crystal; case; theory; remark; result
clean Si(100)-p(2×2) with buckled dimers; one impact of a neutral 25 eV Ar atom, impact along the surface normal, target point offset 0.1 Å from the highest Si, lateral distances 0.10 Å to top Si and 1.82 Å to subsurface Si (1.4 Å deep), substrate temperature 0 K; r²SCAN molecular dynamics; one trajectory, not a mean; "peak depth of the impinging Ar relative to the slab's highest atom (negative on the vacuum side) 0.12 Å; minimum projectile–Si distance along the trajectory 1.53 Å; energy of the most energetic Si recoil in the target 19.01 eV"
TaF5(ads) → TaF4(ads) + F(ads) on ε-TaN(10-11) (N termination); -; r²SCAN+rVV10//rev-vdW-DF2; this method puts whole depositions too far uphill; reaction energy with each species adsorbed separately -1.05 eV
V_O near the interfaces of a Hf0.5Zr0.5O2/SiO2 bilayer on Si(001); 3.7 Å into the amorphous Hf0.5Zr0.5O2 from interface 3, the second interface of SiO2 with Hf0.5Zr0.5O2, at a site bonded to 2 Hf + 1 Zr; TASK; "one site in one model; not converged with the cell's size; a lower structure may be missing; the same calculation in HSE06 missed its lab check"; effective electron correlation energy, U_eff, of the defect in charge state +1 -0.24 eV
W_i within the layer of freestanding monolayer WS2 (2H phase) under a biaxial tensile strain of 2%; -; r²SCAN+rVV10; -; q at EF = E_VBM + Eg/2 0.00 e
In-Ga-Zn oxide (amorphous, 1:3:2 metal atomic ratio); "In atom (bonded to 5 O; to 6 O without the defect; 2.44 Å from the defect) at an O vacancy holding one H (charge -1; as H on metal; the missing O was bonded to 1 In, 1 Ga and 1 Zn; nearest metals Zn at 1.5 Å, Ga at 1.6 Å, In at 2.4 Å, Ga at 3.1 Å and Zn at 3.3 Å)"; r2SCAN; "such values missed their lab check, which had only other elements; a learned potential made the glass; the structure isn't a minimum in HSE06; metals trap two of the electrons, and in HSE06 such forms are almost never as stable as charge +1"; "¹¹⁵In quadrupole coupling C_Q (eQV_zz/h) -203 MHz; quadrupolar asymmetry 0.50"
O on B's site beside a vacancy of N in free-standing monolayer h-BN; -; r²SCAN+rVV10 + SOC; "the electrons may not be bound; an unsure charge correction; such values missed their lab check"; "(1-/2-) CTL above the VBM 6.05 eV; (-1/-2) charge transition level relative to the vacuum level 0.01 eV"
gas-phase reaction SnMe3(NHtBu) → SnMe3(NH2) + Me2C=CH2; -; PBE0-D3(BJ); not checked against measurements; "one-step enthalpic barrier at 298 K 256.6 kJ mol⁻¹; entropy of activation at 298 K and 1 bar (one step) 0 J/(mol K)"
the gas-phase reaction Y(OEt)3 → Y(OH)(OEt)2 + C2H4; -; CCSD(T)//PBE0-D3(BJ); not checked against measurements; 298 K reaction enthalpy 53.5 kJ mol⁻¹
gas-phase proton-transfer reaction SiH2Cl2 + (CH3)2NNH2 → SiHCl2NHN(CH3)2 + H2; -; ωB97X-D3(BJ); -; "Si–H interatomic distance for the bond that reacts in the first reactant 1.47 Å; Mayer bond order in reactant 1 of the Si–H bond involved in the reaction 0.94; Hirshfeld charge q_Si in reactant 1 0.35 e; reacting H-N bond distance in reactant 2 1.01 Å; Mayer bond order (MBO) of the reactive H–N bond in the second reactant 0.99"
dissociation of adsorbed CH2C into adsorbed CHC and an adsorbed H atom on Al-terminated γ-TiAl(110); -; r²SCAN+rVV10//rev-vdW-DF2; "not checked against measurements; the slab's lower magnetic state isn't used"; reaction energy with each species adsorbed separately -0.59 eV
am-In2O3; "O atom (bonded to 4 In; 2.78 Å from the defect) (the lower in coupling of 2 such) at interstitial H (charge -1; as H on metal; nearest metals In at 1.8 Å, In at 2.3 Å, In at 2.5 Å, In at 2.5 Å and In at 3.2 Å)"; r2SCAN; "such values missed their lab check; a learned potential made the glass; usually not the lowest form at this charge"; "¹⁷O C_Q 2.66 MHz; quadrupolar asymmetry 0.87"
H-covered Ge(110) with one adatom bound to each topmost Ge; "etch step (*Ge)(*GeH)GeF2 + HF(g) → (*Ge)GeF3 + *GeH2 (HF breaking the Ge-Ge chain bond; once the site has reacted with 1 HF), simulation box with 1.36 nm² in-plane area"; RPBE//r²SCAN+rVV10; not checked against measurements; "energy change on adsorption of the intact reactant (negative if bound) -0.16 eV; ΔE_rxn from isolated reactants to product 0.61 eV"